First-principles data

## AgMg2P3Sr2 [P63/mmc, no. 194]
r²SCAN results
electron band mass: 0.42 mₑ

## AsNbS [Immm, no. 71]
r²SCAN results
density: 6.27 g/cm³
E_compound − E_competing phases: 142 meV/atom
energy of cohesion: 4.89 eV/atom
electronic density of states at the Fermi level N(E_F): 0.46 per eV per atom

## BeBr3Rb [R3m, no. 160]
HSE results
calculated energy band gap: 5.30 eV

## Ag2Sr3Te2 [R-3m, no. 166]
GGA-PBE results
mean atomic volume: 33.6 Å^3/atom

## CaRe2Si2 [I4/mmm, no. 139]
GGA-PBEsol results
calculated energy band gap: 0.00 eV

## thallium(I) fluoride [Pbcm, no. 57]
HSE results
magnetization M: 0.00 μB/atom

## BrI3In3Tl [Pm, no. 6]
r2SCAN+rVV10 results
electron band mass: 0.26 mₑ

## ScRu2Zn [Fm-3m]
GGA-PBEsol results
formation energy from the elements: -0.14 eV/atom

## C2IrTh2 [I4/mmm, no. 139]
vdW-DF3-opt2 results
formation energy from the elements: -0.50 eV/atom

## Ag2AlBSe4 [I-4, no. 82]
r2SCAN, of the electrons alone, at long wavelengths results
optical birefringence: 0.094
refr. index: 2.656

## Ca2Si3Zn [P-6m2, no. 187]
r²SCAN results
density: 3.05 g/cm³
E_compound − E_competing phases: 59 meV/atom
energy of cohesion: 3.71 eV/atom
electronic density of states at the Fermi level N(E_F): 0.31 per eV per atom

## bismuth orthoborate [Pnma, no. 62]
r²SCAN results
density: 7.38 g/cm³
energy of cohesion: 5.34 eV/atom

## tungsten(VI) oxytetrabromide [I4, no. 79]
r2SCAN+rVV10 with independent particles and HSE06's gap results
IPA optical dielectric constant: 7.03
difference in optical absorption threshold between polarizations: 0.39 eV
photovoltaic efficiency limit for an absorber thickness of 500 nm: 26.8 %
α at λ = 589 nm: 17.24 per μm

## Br4CdNi [R-3m, no. 166]
r2SCAN+rVV10 results
conduction-band density of states effective mass: 4.98 mₑ
electron effective mass in the lightest direction: 1.78 mₑ
effective electron mass m_n* in the direction of largest mass: 27.77 mₑ
vertical energy gap from the conduction band edge to the next band up: 0.36 eV
m*_DOS,h: 3.66 mₑ
m_h* along the lightest direction: 1.63 mₑ

## B2CY [I41/amd, no. 141]
a learned potential, on a structure that the potential relaxed and DFT didn't results
volume after relaxation with a machine-learning interatomic potential instead of DFT: 11.15 Å^3/atom
ΔE_f with both energy and relaxation from an ML potential instead of DFT: -0.495 eV/atom
MLIP energy above competing phases (MLIP-relaxed structure, no DFT relaxation): 137 meV/atom

## B2O3 [Imm2]
r²SCAN results
magnetization M: 0.00 μB/atom